{"compound": "In5AsSb4", "space_group": "Cm", "system": "neutral Sb vacancy (site 2 of 2), 30-atom cell, from the pure elements", "method": "SCAN", "remark": "doubtful: it includes the strain energy of another functional's geometry", "energy of formation [eV]": 2.52}